Computed values

Calculations on Pd2CoNiSn8 (I4/mmm) with r2SCAN (remark: doubtful) yield a mixing energy relative to PdNiSn4 and PdCoSn4 in the P4/mmm structure of 2.829 meV/atom.